Relaxed structures from a DFT study of Co on Si's site at the 90° Shockley partial in Si (Fd-3m)

They can include metastable forms and reference structures, such as a clean host or a free molecule. Learned potentials proposed many of the starting structures, and made any amorphous part.

The defect in the dipole's cell (CoSi575, charge +1, net moment 1.1 μB), relaxed in r2SCAN:
576
Lattice="18.8602 -18.9094 0.0129 21.0645 18.9094 -0.0214 0 0 15.3992" pbc="T T T"
Si 19.638 -16.15 0.013
Si 21.828 -15.348 0.017
Si 15.065 -13 0.01
Si 21.737 -12.989 0.013
Si 17.288 -12.206 0.014
Si 23.923 -12.158 0.013
Si 10.547 -9.87 0.014
Si 17.26 -9.839 0.012
Si 23.901 -9.814 0.011
Si 19.485 -9.054 0.013
Si 19.518 -6.694 0.015
Si 26.131 -6.687 0.008
Si 8.261 -5.885 0.008
Si 15.07 -5.897 0.007
Si 21.744 -5.905 0.015
Si 28.333 -5.898 0.011
Si 15.171 -3.53 0.007
Si 21.849 -3.549 0.02
Si 28.376 -3.535 0.034
Si 3.68 -2.76 0.016
Si 17.446 -2.757 0.009
Si 24.077 -2.755 0.018
Si 17.749 -0.407 0.016
Si 24.398 -0.416 0.006
Si 1.078 0.395 0.019
Si 19.991 0.394 -0.001
Si 20.269 2.745 0.011
Si 34.002 2.703 0.002
Si 7.34 2.79 0.002
Si 13.746 2.895 0.018
Si 29.311 3.413 0.04
Si 22.52 3.534 0.011
Si 36.216 3.543 -0.004
Si 15.957 3.603 0.01
Si 29.355 5.815 0.02
Si 16.018 5.939 0.01
Si 22.624 5.894 0.007
Si 31.602 6.635 -0.004
Si 18.229 6.707 0.005
Si 24.871 6.663 0.007
Si 24.899 9.034 0.002
Si 11.64 9.068 -0.012
Si 18.25 9.055 0.003
Si 13.848 9.828 0.021
Si 20.459 9.845 -0.002
Si 27.131 9.824 0.012
Si 13.82 12.162 0.047
Si 20.423 12.202 -0.008
Si 27.105 12.201 -0.001
Si 22.634 12.989 -0.009
Si 22.535 15.35 -0.014
Si 3.344 -0.4 0.075
Si 7.629 0.427 0.071
Si 30.597 -2.861 0.157
Si 13.352 0.612 0.265
Si 31.091 -0.613 0.65
Si 11.137 0.615 1.257
Si 33.311 -0.596 1.641
Si 11.721 -3.425 1.807
Si 10.58 2.867 1.762
Si 16.316 -16.148 1.931
Si 18.521 -15.348 1.938
Si 18.419 -12.99 1.935
Si 25.023 -12.958 1.923
Si 13.893 -12.257 1.934
Si 20.627 -12.2 1.936
Si 13.891 -9.864 1.928
Si 20.596 -9.842 1.935
Si 27.187 -9.815 1.908
Si 16.131 -9.064 1.939
Si 29.402 -9.081 1.92
Si 9.431 -9.044 1.94
Si 22.804 -9.043 1.938
Si 29.397 -6.756 1.923
Si 16.166 -6.687 1.943
Si 22.833 -6.692 1.939
Si 9.436 -6.639 1.929
Si 18.412 -5.909 1.941
Si 25.048 -5.908 1.934
Si 11.688 -5.825 1.869
Si 25.136 -3.557 1.941
Si 4.833 -3.537 1.945
Si 18.518 -3.544 1.948
Si 33.744 -2.884 1.916
Si 20.767 -2.754 1.942
Si 14.059 -2.701 1.911
Si 21.025 -0.4 1.939
Si 27.562 -0.418 1.912
Si 23.281 0.392 1.911
Si 37.684 0.398 1.883
Si 23.618 2.736 1.934
Si 4.075 2.76 1.931
Si 16.971 2.754 1.94
Si 32.724 3.382 1.922
Si 19.198 3.542 1.937
Si 25.916 3.467 1.92
Si 6.228 3.608 1.904
Si 12.714 3.73 1.923
Si 32.717 5.798 1.916
Si 19.302 5.899 1.931
Si 25.992 5.85 1.922
Si 12.735 6.038 1.931
Si 14.952 6.737 1.935
Si 21.526 6.691 1.93
Si 8.343 6.77 1.863
Si 28.267 9.024 1.935
Si 14.954 9.066 1.941
Si 21.559 9.053 1.926
Si 17.155 9.846 1.927
Si 23.785 9.838 1.924
Si 17.115 12.191 1.919
Si 23.758 12.205 1.92
Si 19.309 12.986 1.916
Si 25.981 13.005 1.923
Si 19.205 15.34 1.902
Si 21.394 16.139 1.906
Si 21.064 18.498 1.906
Si 31.596 -6.012 2.014
Si 27.349 -2.777 1.976
Si 7.058 -2.708 1.955
Si 14.533 -0.372 2.012
Si 4.476 0.412 1.996
Si 16.753 0.399 1.965
Si 30.374 2.639 2.022
Si 28.249 6.624 1.957
Si 31.578 -3.689 2.083
Si 6.789 -0.342 2.105
Si 29.771 0.339 2.31
Si 11.239 -0.342 3.466
Si 34.255 0.34 3.649
Si 9.469 3.684 3.696
Si 26.089 -9.071 3.842
Si 12.776 -9.032 3.845
Si 12.793 -6.632 3.825
Si 10.662 -2.649 3.755
Si 36.564 -0.416 3.766
Si 1.091 0.4 3.831
Si 26.497 0.37 3.809
Si 33.984 2.705 3.816
Si 13.688 2.785 3.832
Si 36.208 3.532 3.827
Si 9.449 6.009 3.765
Si 31.607 6.633 3.849
Si 24.878 6.675 3.844
Si 11.642 6.778 3.849
Si 18.24 9.036 3.849
Si 24.914 9.053 3.844
Si 20.414 12.191 3.843
Si 27.148 12.251 3.844
Si 22.623 12.978 3.843
Si 22.517 15.337 3.833
Si 18.109 16.146 3.828
Si 19.642 -16.148 3.862
Si 21.831 -15.346 3.867
Si 15.062 -13.011 3.853
Si 21.731 -12.993 3.861
Si 17.286 -12.215 3.858
Si 23.925 -12.196 3.858
Si 10.548 -9.872 3.86
Si 23.889 -9.852 3.858
Si 17.261 -9.848 3.858
Si 19.486 -9.062 3.859
Si 19.52 -6.7 3.861
Si 26.092 -6.744 3.855
Si 28.307 -6.042 3.853
Si 15.054 -5.871 3.866
Si 21.744 -5.907 3.862
Si 8.324 -5.805 3.862
Si 28.329 -3.737 3.868
Si 21.847 -3.55 3.863
Si 34.816 -3.607 3.865
Si 15.128 -3.493 3.874
Si 8.312 -3.389 3.853
Si 3.654 -2.769 3.859
Si 24.071 -2.761 3.862
Si 17.421 -2.744 3.874
Si 3.326 -0.409 3.862
Si 17.716 -0.393 3.934
Si 24.283 -0.406 3.854
Si 13.438 0.426 3.908
Si 19.98 0.397 3.893
Si 20.273 2.748 3.864
Si 26.983 2.694 3.889
Si 7.295 2.892 3.856
Si 22.523 3.54 3.856
Si 15.907 3.551 3.862
Si 29.355 5.82 3.911
Si 15.996 5.904 3.861
Si 22.631 5.903 3.854
Si 18.213 6.683 3.856
Si 11.637 9.099 3.854
Si 13.859 9.813 3.874
Si 20.449 9.832 3.851
Si 27.151 9.858 3.851
Si 13.843 12.135 3.902
Si 16.021 12.958 3.853
Si 30.464 -2.874 4.012
Si 29.32 3.421 3.971
Si 7.702 0.602 4.122
Si 29.902 -0.623 4.507
Si 9.906 0.607 5.124
Si 27.698 -0.623 5.522
Si 10.445 2.852 5.629
Si 11.712 -3.434 5.741
Si 33.424 -0.427 5.681
Si 37.697 0.395 5.688
Si 8.356 6.747 5.716
Si 21.1 18.507 5.733
Si 16.297 -16.155 5.777
Si 18.507 -15.358 5.786
Si 18.41 -12.998 5.787
Si 25.021 -12.946 5.797
Si 13.94 -12.206 5.779
Si 20.62 -12.21 5.788
Si 20.586 -9.852 5.787
Si 13.915 -9.83 5.768
Si 27.194 -9.829 5.762
Si 22.794 -9.061 5.783
Si 29.401 -9.067 5.793
Si 9.431 -9.047 5.786
Si 16.15 -9.048 5.781
Si 16.181 -6.68 5.78
Si 22.817 -6.714 5.787
Si 29.4 -6.746 5.799
Si 9.436 -6.646 5.784
Si 31.605 -6.005 5.833
Si 18.425 -5.906 5.785
Si 25.027 -5.946 5.781
Si 11.683 -5.831 5.764
Si 4.816 -3.553 5.777
Si 25.09 -3.611 5.787
Si 18.534 -3.546 5.788
Si 27.299 -2.901 5.771
Si 20.782 -2.752 5.79
Si 33.706 -2.792 5.768
Si 7.027 -2.71 5.769
Si 14.021 -2.695 5.824
Si 21.061 -0.401 5.806
Si 4.31 0.404 5.817
Si 23.294 0.403 5.797
Si 16.96 2.749 5.793
Si 4.076 2.77 5.781
Si 23.603 2.752 5.791
Si 19.196 3.535 5.789
Si 25.874 3.53 5.79
Si 32.86 3.51 5.775
Si 6.235 3.627 5.8
Si 12.658 3.588 5.756
Si 12.701 5.935 5.764
Si 19.3 5.896 5.783
Si 25.975 5.893 5.783
Si 32.785 5.883 5.768
Si 14.918 6.692 5.785
Si 21.529 6.682 5.783
Si 28.229 6.668 5.804
Si 14.939 9.031 5.796
Si 21.559 9.045 5.776
Si 28.26 9.051 5.783
Si 17.146 9.814 5.774
Si 23.787 9.821 5.775
Si 17.121 12.158 5.765
Si 23.753 12.191 5.767
Si 19.308 12.984 5.766
Si 25.973 12.99 5.767
Si 19.215 15.343 5.756
Si 21.405 16.143 5.76
Si 31.583 -3.683 5.878
Si 6.522 -0.375 5.881
Si 16.599 0.405 5.864
Si 30.637 2.681 5.873
Si 14.273 -0.334 5.956
Si 31.243 0.373 6.125
Si 9.812 -0.373 7.311
Si 26.771 0.332 7.51
Si 10.409 -2.681 7.597
Si 36.727 -0.411 7.646
Si 34.522 0.374 7.575
Si 9.464 3.676 7.589
Si 9.44 5.999 7.644
Si 19.636 -16.151 7.714
Si 21.827 -15.351 7.717
Si 15.071 -12.994 7.709
Si 21.735 -12.991 7.713
Si 17.293 -12.202 7.714
Si 23.922 -12.163 7.713
Si 10.552 -9.862 7.713
Si 17.263 -9.835 7.712
Si 23.898 -9.82 7.711
Si 12.787 -9.05 7.696
Si 19.488 -9.052 7.713
Si 26.106 -9.038 7.688
Si 12.817 -6.665 7.675
Si 19.522 -6.689 7.715
Si 26.129 -6.699 7.704
Si 8.26 -5.885 7.708
Si 15.073 -5.894 7.708
Si 21.749 -5.901 7.713
Si 28.343 -5.936 7.718
Si 28.391 -3.595 7.723
Si 34.809 -3.634 7.669
Si 8.184 -3.511 7.697
Si 15.174 -3.527 7.711
Si 21.859 -3.54 7.718
Si 3.68 -2.76 7.717
Si 17.451 -2.755 7.716
Si 24.094 -2.753 7.71
Si 17.761 -0.406 7.733
Si 24.462 -0.411 7.651
Si 1.074 0.394 7.724
Si 20.01 0.392 7.729
Si 20.272 2.745 7.719
Si 27.033 2.689 7.667
Si 34.018 2.708 7.7
Si 7.338 2.79 7.702
Si 13.745 2.897 7.719
Si 29.337 3.442 7.729
Si 22.524 3.533 7.724
Si 36.227 3.55 7.695
Si 15.955 3.604 7.712
Si 29.365 5.836 7.711
Si 16.017 5.94 7.712
Si 22.626 5.894 7.714
Si 31.612 6.647 7.692
Si 11.644 6.746 7.687
Si 18.229 6.708 7.707
Si 24.873 6.659 7.721
Si 24.899 9.032 7.71
Si 11.64 9.07 7.696
Si 18.25 9.056 7.704
Si 13.851 9.821 7.72
Si 20.459 9.846 7.7
Si 27.131 9.826 7.712
Si 13.828 12.152 7.747
Si 20.423 12.203 7.693
Si 27.104 12.202 7.699
Si 16.022 12.939 7.681
Si 22.634 12.989 7.693
Si 22.535 15.35 7.688
Si 18.107 16.133 7.678
Si 30.603 -2.86 7.832
Si 3.341 -0.4 7.778
Si 7.626 0.426 7.77
Si 13.35 0.614 7.967
Si 31.165 -0.614 8.292
Si 11.134 0.616 8.957
Si 33.346 -0.609 9.329
Si 11.721 -3.424 9.507
Si 27.651 -0.424 9.518
Si 10.578 2.867 9.462
Si 16.318 -16.147 9.636
Si 18.522 -15.347 9.64
Si 18.42 -12.988 9.637
Si 25.023 -12.958 9.625
Si 13.9 -12.25 9.633
Si 20.629 -12.198 9.637
Si 13.896 -9.858 9.628
Si 20.598 -9.839 9.635
Si 27.185 -9.814 9.612
Si 16.136 -9.059 9.639
Si 29.4 -9.079 9.633
Si 9.433 -9.041 9.64
Si 22.807 -9.039 9.636
Si 29.392 -6.755 9.643
Si 16.172 -6.682 9.644
Si 22.84 -6.687 9.637
Si 9.436 -6.637 9.628
Si 18.421 -5.904 9.643
Si 25.055 -5.902 9.628
Si 11.688 -5.824 9.569
Si 4.833 -3.537 9.646
Si 25.156 -3.549 9.635
Si 33.751 -2.897 9.61
Si 20.789 -2.75 9.647
Si 27.376 -2.778 9.646
Si 14.059 -2.7 9.612
Si 23.407 0.375 9.623
Si 37.692 0.4 9.609
Si 23.645 2.728 9.638
Si 4.074 2.76 9.632
Si 16.971 2.755 9.642
Si 25.943 3.447 9.641
Si 32.74 3.395 9.616
Si 19.198 3.543 9.641
Si 6.227 3.608 9.605
Si 12.712 3.731 9.624
Si 26.006 5.839 9.638
Si 32.726 5.809 9.613
Si 19.301 5.9 9.633
Si 12.734 6.039 9.633
Si 14.95 6.739 9.636
Si 21.527 6.691 9.634
Si 8.342 6.771 9.565
Si 28.269 9.028 9.634
Si 14.953 9.067 9.645
Si 21.559 9.053 9.628
Si 17.154 9.846 9.628
Si 23.785 9.837 9.628
Si 17.116 12.191 9.622
Si 23.758 12.205 9.622
Si 19.31 12.987 9.619
Si 25.981 13.005 9.624
Si 19.206 15.34 9.608
Si 21.395 16.14 9.611
Si 21.069 18.499 9.622
Si 31.596 -6.018 9.706
Si 18.532 -3.539 9.651
Si 7.057 -2.708 9.655
Si 14.532 -0.371 9.714
Si 21.105 -0.403 9.65
Si 4.475 0.412 9.697
Si 16.751 0.4 9.671
Si 30.396 2.669 9.706
Si 28.257 6.628 9.655
Si 31.581 -3.698 9.76
Si 6.789 -0.342 9.806
Si 29.847 0.362 9.913
Si 11.235 -0.342 11.165
Si 34.21 0.329 11.366
Si 9.469 3.684 11.397
Si 26.088 -9.061 11.544
Si 12.779 -9.029 11.545
Si 12.795 -6.63 11.524
Si 10.66 -2.649 11.455
Si 36.537 -0.419 11.48
Si 26.752 0.273 11.541
Si 1.096 0.402 11.541
Si 33.974 2.7 11.52
Si 13.686 2.784 11.53
Si 36.202 3.528 11.529
Si 9.449 6.009 11.467
Si 31.615 6.641 11.548
Si 24.917 9.047 11.547
Si 20.414 12.192 11.544
Si 27.148 12.248 11.544
Si 22.623 12.98 11.544
Si 22.517 15.339 11.536
Si 18.101 16.146 11.53
Si 19.644 -16.146 11.565
Si 21.832 -15.343 11.568
Si 15.06 -13.013 11.554
Si 21.733 -12.99 11.562
Si 17.285 -12.214 11.559
Si 23.926 -12.191 11.559
Si 10.552 -9.867 11.56
Si 17.264 -9.847 11.559
Si 23.89 -9.846 11.559
Si 19.49 -9.058 11.56
Si 19.529 -6.696 11.562
Si 26.09 -6.73 11.558
Si 28.29 -5.998 11.563
Si 15.056 -5.869 11.565
Si 21.756 -5.9 11.563
Si 8.324 -5.806 11.562
Si 28.31 -3.676 11.591
Si 34.809 -3.612 11.567
Si 15.131 -3.491 11.573
Si 21.873 -3.546 11.568
Si 8.311 -3.39 11.553
Si 3.655 -2.769 11.561
Si 24.109 -2.76 11.57
Si 17.426 -2.743 11.572
Si 3.329 -0.408 11.567
Si 17.733 -0.394 11.628
Si 24.441 -0.424 11.593
Si 13.432 0.426 11.605
Si 20.008 0.392 11.582
Si 20.282 2.745 11.561
Si 27.052 2.664 11.616
Si 7.295 2.892 11.557
Si 22.535 3.531 11.556
Si 15.904 3.553 11.561
Si 29.368 5.832 11.607
Si 15.995 5.905 11.561
Si 22.636 5.896 11.553
Si 18.211 6.686 11.555
Si 24.885 6.666 11.55
Si 11.641 6.777 11.553
Si 18.239 9.038 11.55
Si 11.635 9.098 11.56
Si 13.855 9.818 11.576
Si 20.448 9.834 11.552
Si 27.153 9.855 11.553
Si 13.836 12.142 11.603
Si 16.017 12.955 11.555
Si 30.472 -2.875 11.676
Si 29.349 3.44 11.667
Si 7.702 0.602 11.822
Si 29.765 -0.657 12.055
Si 9.906 0.606 12.825
Si 10.446 2.851 13.329
Si 11.711 -3.435 13.44
Co 27.839 -0.455 13.364
Si 33.296 -0.454 13.372
Si 37.682 0.393 13.391
Si 8.356 6.751 13.416
Si 21.091 18.507 13.436
Si 16.294 -16.155 13.478
Si 18.505 -15.356 13.487
Si 18.413 -12.994 13.487
Si 25.022 -12.943 13.497
Si 13.933 -12.213 13.479
Si 20.624 -12.201 13.488
Si 13.912 -9.835 13.468
Si 20.596 -9.84 13.488
Si 27.192 -9.825 13.462
Si 16.148 -9.051 13.481
Si 29.395 -9.055 13.493
Si 9.43 -9.05 13.487
Si 22.807 -9.04 13.483
Si 16.181 -6.681 13.479
Si 22.84 -6.684 13.49
Si 29.384 -6.729 13.497
Si 9.435 -6.648 13.484
Si 31.591 -5.994 13.532
Si 18.426 -5.907 13.484
Si 25.058 -5.895 13.487
Si 11.682 -5.833 13.463
Si 4.818 -3.554 13.477
Si 18.538 -3.546 13.484
Si 25.166 -3.538 13.507
Si 20.79 -2.753 13.487
Si 33.685 -2.799 13.466
Si 7.028 -2.71 13.469
Si 14.02 -2.696 13.52
Si 27.359 -2.674 13.493
Si 21.088 -0.404 13.492
Si 4.317 0.406 13.518
Si 16.595 0.405 13.55
Si 23.337 0.389 13.487
Si 16.959 2.748 13.488
Si 23.615 2.739 13.487
Si 4.078 2.771 13.481
Si 19.195 3.535 13.481
Si 25.894 3.494 13.494
Si 32.844 3.496 13.479
Si 6.236 3.63 13.5
Si 12.659 3.585 13.456
Si 12.702 5.931 13.463
Si 19.3 5.896 13.479
Si 25.985 5.869 13.483
Si 32.774 5.873 13.47
Si 14.916 6.695 13.485
Si 21.529 6.682 13.477
Si 28.233 6.658 13.506
Si 14.936 9.036 13.497
Si 21.56 9.044 13.473
Si 28.26 9.044 13.485
Si 17.145 9.816 13.475
Si 23.786 9.824 13.472
Si 17.118 12.159 13.467
Si 23.754 12.192 13.465
Si 19.305 12.985 13.466
Si 25.974 12.99 13.467
Si 19.21 15.344 13.456
Si 21.401 16.143 13.46
Si 31.556 -3.671 13.577
Si 6.526 -0.376 13.581
Si 14.27 -0.334 13.649
Si 30.613 2.67 13.579
Si 31.044 0.327 13.832
Si 9.814 -0.374 15.011
Si 26.705 0.22 15.248
Si 34.448 0.362 15.249
Si 10.41 -2.682 15.297
Si 36.677 -0.415 15.33
Si 9.466 3.676 15.288
Si 9.441 5.999 15.342
Si 12.783 -9.056 15.395
Si 26.108 -9.03 15.387
Si 12.814 -6.669 15.374
Si 34.794 -3.629 15.371
Si 8.185 -3.512 15.397
Si 27.014 2.621 15.374
Si 11.645 6.744 15.383
Si 16.016 12.943 15.38
Si 18.094 16.134 15.375
